First-principles data

tetragonal Ca₅Ge₃O (I4/mcm) by r²SCAN => oxygen electric field gradient (V_zz) -0.05 ×10²¹ V/m², quadrupole asymmetry parameter for oxygen 0.00, size of the O NMR quadrupolar coupling C_Q 0.031 MHz, maximum oxygen nuclear quadrupole resonance (NQR) frequency 0.009 MHz
triclinic rubidium thallium cobalt bromide (RbTlCo₂Br₈) (P1̄) by r²SCAN+U+rVV10 => cobalt electric field gradient (V_zz) 15.3 ×10²¹ V/m², quadrupole asymmetry parameter for cobalt 0.13, size of the Co NMR quadrupolar coupling C_Q 155 MHz, maximum cobalt nuclear quadrupole resonance (NQR) frequency 33.2 MHz
orthorhombic YCmS₃ (Cmcm) by r²SCAN => yttrium electric field gradient (V_zz) -3.03 ×10²¹ V/m², quadrupole asymmetry parameter for yttrium 0.30
orthorhombic K₂BaCdBiSb (Pmc2₁) by r²SCAN+rVV10 => barium electric field gradient (V_zz) 5.12 ×10²¹ V/m², quadrupole asymmetry parameter for barium 0.15, size of the Ba NMR quadrupolar coupling C_Q 29.2 MHz, maximum barium nuclear quadrupole resonance (NQR) frequency 14.7 MHz, cadmium electric field gradient (V_zz) -3.49 ×10²¹ V/m², quadrupole asymmetry parameter for cadmium 0.87
orthorhombic perovskite CaCoO₃ by r²SCAN+U => calcium electric field gradient (V_zz) -2.31 ×10²¹ V/m², quadrupole asymmetry parameter for calcium 0.09, size of the Ca NMR quadrupolar coupling C_Q 2.28 MHz, maximum calcium nuclear quadrupole resonance (NQR) frequency 0.487 MHz, cobalt electric field gradient (V_zz) 9.48 ×10²¹ V/m², quadrupole asymmetry parameter for cobalt 0.14
monoclinic potassium rhodium hafnium sulfide (KRhHfS₃) (P2₁/m) by r²SCAN => potassium electric field gradient (V_zz) -1.59 ×10²¹ V/m², quadrupole asymmetry parameter for potassium 0.28, size of the K NMR quadrupolar coupling C_Q 2.31 MHz, maximum potassium nuclear quadrupole resonance (NQR) frequency 1.17 MHz, rhodium electric field gradient (V_zz) -4.26 ×10²¹ V/m², quadrupole asymmetry parameter for rhodium 0.06
trigonal Hg₃SiO₂F₆ (P3̄m1) by r²SCAN+rVV10 => fluorine electric field gradient (V_zz) 12.4 ×10²¹ V/m², quadrupole asymmetry parameter for fluorine 0.23
monoclinic potassium gadolinium fluoride (K₃GdF₆) (P2₁/c) by r²SCAN => gadolinium electric field gradient (V_zz) 5.42 ×10²¹ V/m², quadrupole asymmetry parameter for gadolinium 0.45, size of the Gd NMR quadrupolar coupling C_Q 167 MHz, maximum gadolinium nuclear quadrupole resonance (NQR) frequency 86.0 MHz
monoclinic lithium manganese iron oxide (Li₃MnFeO₆) (C2) by r²SCAN+U => manganese electric field gradient (V_zz) 1.58 ×10²¹ V/m², quadrupole asymmetry parameter for manganese 0.49, size of the Mn NMR quadrupolar coupling C_Q 12.6 MHz, maximum manganese nuclear quadrupole resonance (NQR) frequency 3.63 MHz, iron electric field gradient (V_zz) 1.37 ×10²¹ V/m², quadrupole asymmetry parameter for iron 0.28
rhombohedral tantalum niobium vanadium telluride (TaNb₂VTe₈) (R3m) by r²SCAN+rVV10 => tantalum electric field gradient (V_zz) -19.5 ×10²¹ V/m², quadrupole asymmetry parameter for tantalum 0.00, size of the Ta NMR quadrupolar coupling C_Q 1497 MHz, maximum tantalum nuclear quadrupole resonance (NQR) frequency 321 MHz, vanadium electric field gradient (V_zz) -5.86 ×10²¹ V/m², quadrupole asymmetry parameter for vanadium 0.00
MgTaPd4 (C2/m) by r²SCAN => magnesium electric field gradient (V_zz) 0.89 ×10²¹ V/m², quadrupole asymmetry parameter for magnesium 0.87, size of the Mg NMR quadrupolar coupling C_Q 4.28 MHz, maximum magnesium nuclear quadrupole resonance (NQR) frequency 1.16 MHz, tantalum electric field gradient (V_zz) -3.13 ×10²¹ V/m², quadrupole asymmetry parameter for tantalum 0.08
tetragonal UOBr₃ (P4₂/mnm) by r²SCAN+rVV10 => oxygen electric field gradient (V_zz) 2.43 ×10²¹ V/m², quadrupole asymmetry parameter for oxygen 0.08, size of the O NMR quadrupolar coupling C_Q 1.50 MHz, maximum oxygen nuclear quadrupole resonance (NQR) frequency 0.450 MHz